Computed values

r2SCAN+rVV10 gives cubic Al(100)/tetragonal SrWO$_{4}$(001) a shortest film–substrate distance of 1.93 Å and an interfacial dipole of 1.46 eV. r2SCAN+rVV10 gives Fm-3m Cu(111) on Fmmm Cs2P3(111) (remark: this method failed a lab check: work of separation) a work of separation W$_{sep}$ of 0.737 J/m^2. r2SCAN+rVV10 with HSE06 band edges predicts that trigonal SrZn$_{2}$As$_{2}$(10$\bar{1}$1) covered by orthorhombic LaRh(010) (remark: this method failed a lab check: a barrier's change between two metals on one substrate) has an n-type Schottky barrier of 0.982 eV and a p-type Schottky barrier of 0.105 eV. r2SCAN+rVV10 with HSE06 band edges predicts that the tetragonal KN$_{3}$(100)/tetragonal ZrO$_{2}$(101) heterointerface has a barrier height for holes going from KN$_{3}$ to ZrO$_{2}$ of 0.838 eV and a barrier height for electrons going from ZrO$_{2}$ to KN$_{3}$ of 0.666 eV. r2SCAN+rVV10 predicts that I4/mmm In(001) on Fm-3m LaS(100) has a work of separation W$_{sep}$ of 1.15 J/m^2, a shortest film–substrate distance of 3.38 Å and a ΔΦ (In relative to LaS) of 2.07 eV. r²SCAN gives Fe$_{5}$Co$_{3}$ in Im$\bar{3}$m, no. 229 a calculated VBM–CBM gap of 0.00 eV. r2SCAN+rVV10 with HSE06 band edges gives Fm-3m GeTe(111) on P-3m1 Ge2Sb2Te5(0001) a barrier height for holes going from GeTe to Ge$_{2}$Sb$_{2}$Te$_{5}$ of 0.426 eV and a barrier height for electrons going from Ge$_{2}$Sb$_{2}$Te$_{5}$ to GeTe of 0.375 eV. HSE06 + SOC gives the junction between Al$_{0.3125}$Ga$_{0.6875}$P$_{0.75}$Sb$_{0.25}$ and Al$_{x}$Ga$_{1-x}$As (x = 0.9375) on AlAs$_{0.625}$P$_{0.375}$(110) a barrier height for electrons going from Al$_{0.3125}$Ga$_{0.6875}$P$_{0.75}$Sb$_{0.25}$ to Al$_{0.9375}$Ga$_{0.0625}$As of -0.145 eV, a barrier height for holes going from Al$_{0.3125}$Ga$_{0.6875}$P$_{0.75}$Sb$_{0.25}$ to Al$_{0.9375}$Ga$_{0.0625}$As of 0.412 eV, a calculated band gap of Al$_{0.3125}$Ga$_{0.6875}$P$_{0.75}$Sb$_{0.25}$ of 1.56 eV and a calculated band gap of Al$_{0.9375}$Ga$_{0.0625}$As of 1.83 eV. r2SCAN+rVV10 predicts that tetragonal CdSiAs$_{2}$(110)/trigonal CaCd$_{2}$Sb$_{2}$(0001) has a work of separation W$_{sep}$ of 0.594 J/m^2, a shortest film–substrate distance of 2.60 Å and an interfacial dipole of 0.784 eV. r2SCAN+rVV10 predicts that Fd-3m Ge(100) on P42/nmc ZrO2(001) has a work of separation W$_{sep}$ of 0.930 J/m^2, a shortest film–substrate distance of 1.92 Å and an interfacial dipole of 0.306 eV. r2SCAN+rVV10 with HSE06 band edges gives the cubic NaCl(100)/cubic Ge(110) heterointerface, coincidence cell 2 a barrier height for holes going from NaCl to Ge of -3.25 eV and a barrier height for electrons going from Ge to NaCl of 2.76 eV. r2SCAN+rVV10 with HSE06 band edges gives the monoclinic Al$_{2}$Ge$_{2}$O$_{7}$(11$\bar{1}$)/rhombohedral CsGeI$_{3}$(11$\bar{2}$0) heterointerface, coincidence cell 2 a barrier height for holes going from Al$_{2}$Ge$_{2}$O$_{7}$ to CsGeI$_{3}$ of -3.68 eV and a barrier height for electrons going from CsGeI$_{3}$ to Al$_{2}$Ge$_{2}$O$_{7}$ of 0.905 eV. r2SCAN+rVV10 gives orthorhombic KNbO$_{3}$(010)/tetragonal CuGaSe$_{2}$(110) a work of separation W$_{sep}$ of 0.830 J/m^2, a shortest film–substrate distance of 1.90 Å and an interfacial dipole of -1.03 eV. r2SCAN+rVV10 gives Im-3m Fe(110) on Fd-3m TiW(110) [bcc (110)], fit 3 a work of separation W$_{sep}$ of 4.89 J/m^2, a shortest film–substrate distance of 2.34 Å and a ΔΦ (Fe relative to TiW) of 0.0177 eV. r2SCAN+rVV10 with HSE06 band edges predicts that the orthorhombic Sb$_{2}$Se$_{3}$(100)/cubic RuS$_{2}$(100) heterointerface has a barrier height for holes going from Sb$_{2}$Se$_{3}$ to RuS$_{2}$ of 0.755 eV and a barrier height for electrons going from RuS$_{2}$ to Sb$_{2}$Se$_{3}$ of 0.347 eV. r²SCAN predicts that YCoC in P4$_{2}$/mmc, no. 131 has a modulus of rigidity of 67 GPa and a Young's modulus of elasticity of 173 GPa. r2SCAN+rVV10 gives the 2D heterostructure WSTe/MoTeS (remark: unreliable, as it has next to no gap) an areal binding energy of 18.9 meV/Å^2, a van der Waals gap of 3.60 Å and an interfacial dipole of -0.554 eV. r2SCAN+rVV10 with HSE06 band edges predicts that the cubic ZnS(110)/tetragonal BaSrTi$_{2}$O$_{6}$(110) [perovskite (100)] heterointerface, coincidence cell 2 has a barrier height for holes going from ZnS to BaSrTi$_{2}$O$_{6}$ of 1.71 eV and a barrier height for electrons going from BaSrTi$_{2}$O$_{6}$ to ZnS of 1.81 eV. r2SCAN+rVV10 gives cubic Al(110)/cubic ScPtSb(110), coincidence cell 2 a shortest film–substrate distance of 2.52 Å and an interfacial dipole of 0.0219 eV. r2SCAN+rVV10 gives cubic ZrB$_{12}$(100)/trigonal Ge$_{2}$Sb$_{2}$Te$_{5}$(0001) a shortest film–substrate distance of 2.27 Å and an interfacial dipole of -0.309 eV. r²SCAN gives La$_{6}$Al$_{3}$S$_{14}$ in P3, no. 143 a heat of formation of -2.06 eV per atom. r2SCAN+rVV10 gives cubic YB$_{12}$(110)/W(110) [Im$\bar{3}$m] a work of separation W$_{sep}$ of 5.20 J/m^2, a shortest film–substrate distance of 2.22 Å and a ΔΦ (YB$_{12}$ relative to W) of 0.243 eV. r2SCAN+rVV10 gives hexagonal InN(0001)A/trigonal MgCl$_{2}$(0001) a work of separation W$_{sep}$ of 0.282 J/m^2 and a shortest film–substrate distance of 3.10 Å. r2SCAN+rVV10 gives P-31m SrSb2O6(11-20) on P42/mnm NiF2(101) a work of separation W$_{sep}$ of 1.06 J/m^2, a shortest film–substrate distance of 1.98 Å and an interfacial dipole of -0.886 eV. r2SCAN+rVV10 predicts that cubic YAg(110)/W(110) [Im$\bar{3}$m], coincidence cell 3 has a work of separation W$_{sep}$ of 3.20 J/m^2, a shortest film–substrate distance of 2.75 Å and a ΔΦ (YAg relative to W) of -1.58 eV. r2SCAN with HSE06 band edges predicts that the Mg/Ga$_{2}$AsSb(001) contact (remark: this method failed a lab check: a barrier's change between two contacts on one III–V crystal; this method failed a lab check: a barrier's change between two nitrides or other such compounds on Si or Ge) has an n-type Schottky barrier of -0.00127 eV and a p-type Schottky barrier of 0.413 eV. r2SCAN+rVV10 with HSE06 band edges predicts that Fm-3m NaBr(100) on Fd-3m Ge(100), fit 4 has a barrier height for holes going from NaBr to Ge of -3.53 eV and a barrier height for electrons going from Ge to NaBr of 1.13 eV. HSE06 + SOC gives GaAs/AlAs0.3125P0.625Sb0.0625 on GaAs(001) a barrier height for electrons going from GaAs to AlAs$_{0.3125}$P$_{0.625}$Sb$_{0.0625}$ of -0.154 eV, a barrier height for holes going from GaAs to AlAs$_{0.3125}$P$_{0.625}$Sb$_{0.0625}$ of 0.552 eV, a calculated band gap of GaAs of 1.30 eV and a calculated band gap of AlAs$_{0.3125}$P$_{0.625}$Sb$_{0.0625}$ of 1.70 eV. r2SCAN+rVV10 with HSE06 band edges gives trigonal CaSb$_{2}$O$_{6}$(10$\bar{1}$2) covered by tetragonal TiAl$_{3}$(112) (remark: this method failed a lab check: a barrier's change between two metals on one substrate) an n-type Schottky barrier of 0.545 eV and a p-type Schottky barrier of 4.26 eV. r2SCAN+rVV10 predicts that Bi(0001) on PbWO4(001) (scheelite structure) has an interlayer distance at the interface of 2.65 Å. r²SCAN gives AgCdAlTe$_{3}$ in I$\bar{4}$2d, no. 122 a modulus of rigidity of 16 GPa and a Young's modulus of elasticity of 43 GPa. r²SCAN predicts that BaWN$_{3}$ in P2$_{1}$/c, no. 14 has a mass density of 7.19 g/cm³, a ΔE vs. competing phases of 37 meV atom⁻¹ and an energy of cohesion of 5.67 eV per atom.